[r²SCAN+rVV10] pristine am-Al2O3 surface, surface O atom (bonded to 2 Al, and to W of the adsorbate; 0.1 Å above the adsorbate-free surface's top heavy atom) beside intact adsorbed WF6, adsorbed at an areal density of 0.90/nm² (remark: one small patch, and a learned potential made the glass; partly dissociated, with a bond stretched by over 18%; at best metastable, as a reacted form is lower): shortest bond length O-Al = 1.79 Å, longest bond length O-Al = 1.96 Å, bond length O-W (to the adsorbate) = 1.92 Å